Computed values

## α-cristobalite SiO2(101) slab with single (Q3) silanols at a coverage of 4.9 nm⁻², O atom (in C2CoNO3; bonded to C; one of 2 alike) of the adsorbed product of the step Co(CO)3(NO) → Co(CO)2(NO)* + CO, adsorbate coverage of 0.61 per nm²
r2SCAN+rVV10 results
remark: the product may have lower forms
bond length O-C: 1.14 Å
height above the adsorbate-free surface's top heavy atom: 3.7 Å

## Ru2Al3 (space group I4/mmm, tetragonal), Ru randomly substituted for Al, 5% of Al sites or 3.0 defects per 100 total sites, initial magnetic moments parallel
GGA-PBEsol results
remark: relaxed without spin
mean size of an atom's magnetic moment: 0.00 μB
largest size of an atom's magnetic moment: 1.20 μB

## O vacancy near the interface of an amorphous SiO2 layer on a MoS2 monolayer, 7.5 Å from interface 1 in a-SiO2, coordinated by 2 Si
HSE06+D3(BJ) results
remark: one site in one model
net spin moment (charge state 0): 0.00 μB
shortest distance across the vacancy, Si-Si (charge state 0): 2.43 Å

## amorphous GaZnO_x (Ga/Zn = 1/2), O atom (bonded to 1 Ga and 2 Zn; 3.53 Å from the defect) at an O vacancy (charge +2; the missing O was bonded to 4 Zn; nearest metals Zn at 2.2 Å, Zn at 2.6 Å, Zn at 2.8 Å, Ga at 3.1 Å and Zn at 3.3 Å)
HSE06 on r2SCAN geometries results
remark: such values missed their lab check; a learned potential made the glass; includes a lasting rearrangement of the glass
quadrupole coupling C_Q of ¹⁷O: 4.68 MHz

## hydroxylated m-HfO2(-111) surface with 2.3 nm⁻² terminal and 2.3 nm⁻² bridging OH, reaction O-H* + NbCl5 → O-NbCl4* + HCl (first ligand exchange), cell area 1.31 nm²
HSE06-D3(BJ)//r2SCAN+rVV10 results
remark: not checked against measurements; includes a rearrangement of the surface; other bonds change too
adsorption energy before reaction (negative if bound): -3.33 eV

## BiSbTe3 (space group P2/m, monoclinic), W in an interstitial position, alloy with an ordered atomic arrangement
r2SCAN+rVV10 with HSE06 band edges results
remark: a lower state may be missing; a further charge may be stable; a charge may not be stable; this method missed its lab check
highest stable charge: 3 e

## single S adatom on a clean TiN(111) slab terminated by Ti
transition-state theory on RPBE with rev-vdW-DF2's prefactor results
remark: the same calculation in r2SCAN+rVV10 missed its lab check on barriers; the program warned about an electronic state; the slab's magnetism may be an artefact
rate per path of hopping in the easiest direction (25 °C): 3.8e+09 s⁻¹
rate per path of hopping in the easiest direction (100 °C): 1.4e+10 s⁻¹
rate per path of hopping in the easiest direction (250 °C): 5.9e+10 s⁻¹

## InGaZnO4 (amorphous, low density, 5.53 g/cm³), O atom (bonded to 2 In and 1 Ga; to 2 In, 1 Ga and 1 Zn without the defect; 2.20 Å from the defect) at interstitial H (charge +1; as a hydroxyl; nearest metals Zn at 2.4 Å, Ga at 2.7 Å, Zn at 2.8 Å, Ga at 2.8 Å and Zn at 2.9 Å)
HSE06 on r2SCAN geometries results
remark: such values missed their lab check; a learned potential made the glass; the sign means little, as η is near 1
quadrupole coupling C_Q of ¹⁷O: 3.32 MHz

## layered hexagonal GaN doped with 8.33 cat% Cr, held flat, zero external stress, random alloy modelled by one Ga44Cr4N48 SQS
HSE06 on r2SCAN+rVV10 geometries results
remark: not checked against measurements
highest filled level relative to the wurtzite phase's (aligned at the anions): -0.53 eV
lowest empty level relative to the wurtzite phase's (aligned at the anions): 0.00 eV

## beta-Ga2O3 (space group C2/m, monoclinic), Ca on the Ga site, charge +1, spin 1, on the Ga site with 6 O at a mean 2.00 Å, about C1 symmetry, nucleus: Ca with 6 O at 2.16 to 2.31 Å, part of the defect, 2.31 Å from the atom with the most spin
HSE results
remark: the isotropic part lacks core polarization
principal ⁴³Ca hyperfine value (smallest in size): 0.97 MHz
principal ⁴³Ca hyperfine value (middle in size): 1.86 MHz
principal ⁴³Ca hyperfine value (largest in size): 2.07 MHz

## amorphous HfO2 on amorphous SiO2, Si atom (bonded to 4 O at 1.58 to 1.72 Å; 4.2 Å from the defect's centre; 0.9 Å into the amorphous SiO2 from the interface) at interstitial H (charge +1; 0.9 Å into the amorphous SiO2 from the interface) in a stack
PBEsol ΔSCF on HSE06 geometries results
remark: atoms' shifts narrowly missed their lab check; one small model of the interface; the frozen core made Si's shifts 12% too large in test molecules
core-level Si 2p binding-energy shift (relative to the same atom without the defect): 0.28 eV
initial-state part of the Si 2p shift (relative to the same atom without the defect): 0.27 eV
final-state (screening) part of the Si 2p shift (relative to the same atom without the defect): 0.01 eV

## Ta(110) with its terrace covered by 0.8 F per nm², etch step *Ta + *F → TaF(g) (the Ta is an adatom, and takes F from the terrace), 1.23 nm² supercell
r2SCAN+rVV10 results
zero-point correction to the activation barrier: -0.02 eV